DFT results

theta-Al₂Cu (#140) (P = 9 GPa) was studied in PBE+D3(BJ), where its average DOS within approximately ±0.2 eV of the Fermi level equals 0.314 states/eV per atom. Ge₂SiC (#156) was studied in DFT (PBE) (remark: doubtful), where its average DOS within approximately ±0.2 eV of the Fermi level equals 0.139 states/eV per atom. Within DFT (PBEsol), AuNiO₂ (gold nickel oxide) (#194) (+3% strain applied along the [11̄00] axis) is found to have an average DOS within approximately ±0.2 eV of the Fermi level of 0.511 states/eV per atom, an electron spin polarization in an energy window around EF of 56.67 %, a largest atomic spin magnetic moment of 0.651 μ_B, an energy relative to the unstrained structure of 3.443 meV atom⁻¹ and a uniaxial stress (tension positive) of 3.573 GPa. Within DFT (PBE), HfVN₂ (hafnium vanadium nitride) (#187) is found to have an average DOS within approximately ±0.2 eV of the Fermi level of 0.462 states/eV per atom and a Fermi-surface average of vF of 3.160 10⁵ m/s. Rh2MnSi (Fm-3m) was studied in DFT (PBEsol), where its average DOS within approximately ±0.2 eV of the Fermi level equals 0.497 states/eV per atom, its Fermi-surface average of vF equals 3.771 10⁵ m/s, its electron spin polarization in an energy window around EF equals 3.71 %, its arithmetic mean of the Voigt and Reuss shear moduli equals 39.36 GPa, its E_Hill equals 111.9 GPa and its single-crystal elastic constant C11 equals 248.0 GPa. Within rVV10, WPtS₄ (tungsten platinum sulfide) (#10) (P = 1 GPa) is found to have an average DOS within approximately ±0.2 eV of the Fermi level of 0.484 states/eV per atom. ZrPdSi₂ (zirconium palladium silicide) (#123) (lattice fixed to that of ZrNiSi₂) was studied in DFT-LDA, where its average DOS within approximately ±0.2 eV of the Fermi level equals 0.410 states/eV per atom and its Fermi-surface average of vF equals 5.549 10⁵ m/s. L11 PtPd was studied in r2SCAN meta-GGA, where its average DOS within approximately ±0.2 eV of the Fermi level equals 1.772 states/eV per atom and its Fermi-surface average of vF equals 3.515 10⁵ m/s.